Calculated properties

When Y₃ScSi₆N₈O₆ [Cm] is calculated with DFT (r2SCAN) (remark: doubtful: it includes the strain energy of another functional's geometry), the energy of mixing from Y2Si3N4O3 and Sc2Si3N4O3 in the P-421m structure is 1.366 meV/atom. When YSc3Si6N8O6 [Cm] is calculated with DFT-PBEsol (remark: doubtful: the cell and its end members may not have kept one structure), the energy of mixing from Y2Si3N4O3 and Sc2Si3N4O3 in the P-421m structure is 0.294 meV/atom.